| Crystal | Space group | System | Theory | N(E) within ~0.4 eV of E$_F$ [states/eV per atom] |
|---|---|---|---|---|
| CuAl$_2$Ru$_2$ | P4/m | 1/1 superlattice | SCAN | 0.595 |
| Mg$_2$PdAl | P6$_3$/mmc | - | DFT-LDA | 0.318 |